optB86b-vdW run on BaPbSO6 (F-43m) finished: electronic DOS in a window of about ±0.2 eV centered on the Fermi energy = 1.320 states/eV per atom
PBEsol run on IrS2 (Pa-3), Sb substituting for Ir, 25% Sb finished: unit-cell parameter a = 5.890 Å, mean distance between the dopant and its 6 nearest neighbours = 2.690 Å, volume change per atom = 11.40 %